Calculated properties

crystal & symmetry & case & method & result & experiment \\
\hline
orthorhombic Sr$_{2}$YbH$_{2}$Cl$_{2}$F$_{2}$ & Cmce, no. 64 & - & r2SCAN & density 4.82 g/cm³; cohesive energy 4.20 eV/atom & - \\
trigonal TcAu$_{2}$Tl$_{5}$ & P321, no. 150 & - & r2SCAN & density 12.02 g/cm³; energy above competing phases 64 meV/atom; cohesive energy 2.92 eV/atom; states at Fermi level 0.49 per eV per atom & - \\
tetragonal HfRh$_{4}$In$_{3}$ & I4/mmm, no. 139 & - & r2SCAN & density 11.72 g/cm³; energy above competing phases -3 meV/atom; cohesive energy 5.12 eV/atom; states at Fermi level 0.38 per eV per atom & - \\
monoclinic Pd$_{6}$B & C2/m, no. 12 & spin polarisation off & r2SCAN & density 10.99 g/cm³; cohesive energy 4.60 eV/atom; states at Fermi level 0.509 per eV per atom & - \\
triclinic PtWCl$_{6}$ & P$\bar{1}$, no. 2 & - & r2SCAN+rVV10 & density 5.08 g/cm³; energy above competing phases 101 meV/atom; cohesive energy 3.68 eV/atom & - \\
MgTe & I41md & - & r2SCAN+rVV10 & density 2.90 g/cm³; energy above competing phases 411 meV/atom; cohesive energy 2.78 eV/atom & MgTe (hexagonal, P63mc): density = 3.86 g/cm³; MgTe (phase not stated): cohesive energy = 571 kJ/mol, or 2.96 eV per atom (heats of formation) \\
triclinic Fe$_{2}$SBr$_{2}$ & P$\bar{1}$, no. 2 & - & r2SCAN+rVV10 & density 4.51 g/cm³; energy above competing phases 11 meV/atom; cohesive energy 3.80 eV/atom & - \\
trigonal SnSbTe & P$\bar{3}$m1, no. 164 & - & r2SCAN+rVV10 & density 6.26 g/cm³; energy above competing phases 36 meV/atom; cohesive energy 3.07 eV/atom; states at Fermi level 0.09 per eV per atom & - \\
triclinic NbS$_{4}$ & P$\bar{1}$, no. 2 & spin polarisation off & r2SCAN+rVV10 & density 3.08 g/cm³; cohesive energy 4.53 eV/atom; states at Fermi level 0.445 per eV per atom & NbS4 (amorphous): density = 3.38 g/cm³ (mechanochemically prepared powder, gas pycnometry) \\
tetragonal Ca$_{3}$LaFe$_{4}$Si$_{4}$ & P4mm, no. 99 & - & r2SCAN & density 4.19 g/cm³; energy above competing phases 82 meV/atom; cohesive energy 4.35 eV/atom; states at Fermi level 0.47 per eV per atom & - \\
orthorhombic NbPTe$_{3}$Se & Cmmm, no. 65 & - & r2SCAN+rVV10 & density 5.96 g/cm³; energy above competing phases 168 meV/atom; cohesive energy 3.70 eV/atom; states at Fermi level 0.43 per eV per atom & - \\
triclinic Ba$_{4}$CuN$_{3}$ & P$\bar{1}$, no. 2 & - & r2SCAN & density 5.00 g/cm³; energy above competing phases 29 meV/atom; cohesive energy 3.85 eV/atom & - \\
CoPt2IrTe6 & P-3m1 & - & r2SCAN+rVV10 & density 10.04 g/cm³; energy above competing phases 46 meV/atom; cohesive energy 4.32 eV/atom & - \\
beta-silver bismuth selenide & - & - & r2SCAN+rVV10 & density 8.08 g/cm³; energy above competing phases -9 meV/atom; cohesive energy 3.11 eV/atom & AgBiSe2 (P-3m1): density = 7.95 g/cm³ (300 K, X-ray density) \\
Ge3As6S & P21/c & - & r2SCAN+rVV10 & density 4.77 g/cm³; energy above competing phases 26 meV/atom; cohesive energy 3.45 eV/atom & - \\
monoclinic ordered Sc$_{0.25}$Ga$_{0.75}$N & Cm, no. 8 & - & r2SCAN & density 5.59 g/cm³; energy above competing phases 247 meV/atom; cohesive energy 4.75 eV/atom & - \\
KTl8SbTe6 & I4/m & - & r2SCAN+rVV10 & density 8.12 g/cm³; energy above competing phases -1 meV/atom; cohesive energy 2.77 eV/atom & - \\
tetragonal Na$_{2}$V$_{2}$(PO$_{4}$)(SO$_{4}$)F$_{3}$ & P4$_{2}$/m, no. 84 & - & r2SCAN+U & density 3.01 g/cm³ & - \\
rhombohedral HgNi$_{3}$SbO$_{8}$ & R$\bar{3}$m, no. 166 & - & r2SCAN+U & density 5.61 g/cm³; energy above competing phases 96 meV/atom; states at Fermi level 0.16 per eV per atom & - \\
monoclinic LaInGa$_{2}$O$_{6}$ & C2/c, no. 15 & - & r2SCAN & density 6.10 g/cm³; energy above competing phases 3 meV/atom; cohesive energy 5.39 eV/atom & - \\
tetragonal Mn$_{2}$Ge & P4/nmm, no. 129 & - & r2SCAN & density 6.86 g/cm³; cohesive energy 3.63 eV/atom; states at Fermi level 0.431 per eV per atom & - \\
Ga2Sn2O5 & C2 & - & r2SCAN+rVV10 & density 5.66 g/cm³; cohesive energy 4.71 eV/atom & - \\
ZnNi2ZrO5 & Pc & - & r2SCAN+U & density 6.18 g/cm³; energy above competing phases 62 meV/atom & - \\
orthorhombic TaCo$_{3}$ & Pmma, no. 51 & - & r2SCAN & density 11.69 g/cm³; energy above competing phases 103 meV/atom; cohesive energy 5.53 eV/atom; states at Fermi level 0.73 per eV per atom & TaCo3 (α, Cu3Au type, Pm-3m): density = 12.25 g/cm³ (X-ray density, metastable phase, X-ray diffraction) \\
hexagonal CuFeRh$_{2}$O$_{5}$ & P6$_{3}$/mmc, no. 194 & - & r2SCAN+U+rVV10 & density 6.66 g/cm³; energy above competing phases 43 meV/atom & - \\
tetragonal Sr$_{2}$Ge$_{2}$Si & I4$_{1}$22, no. 98 & - & r2SCAN & density 4.16 g/cm³; energy above competing phases 39 meV/atom; cohesive energy 3.75 eV/atom; states at Fermi level 0.56 per eV per atom & - \\
tetragonal LiFe$_{3}$Al$_{4}$ & I4/mmm, no. 139 & - & PBEsol & density 4.95 g/cm³; energy above competing phases 28 meV/atom; states at Fermi level 0.80 per eV per atom & - \\
ScNi4Si3 & P4/mmm & - & r2SCAN & density 5.78 g/cm³; energy above competing phases 75 meV/atom; cohesive energy 5.22 eV/atom; states at Fermi level 0.74 per eV per atom & - \\
Gd3TiO6 & P1 & - & r2SCAN+U & density 7.59 g/cm³ & - \\
BeGeW2Te6 & P-1 & - & r2SCAN+rVV10 & density 7.45 g/cm³; energy above competing phases 40 meV/atom; cohesive energy 4.11 eV/atom; states at Fermi level 0.07 per eV per atom & - \\
monoclinic Nd$_{2}$CoMnO$_{6}$ & C2/c, no. 15 & - & r2SCAN+U & density 7.21 g/cm³; energy above competing phases 25 meV/atom & - \\
orthorhombic Ag$_{2}$AlSn$_{3}$Ge$_{3}$ & Imma, no. 74 & - & r2SCAN & density 6.00 g/cm³; energy above competing phases 241 meV/atom; cohesive energy 3.19 eV/atom; states at Fermi level 0.29 per eV per atom & - \\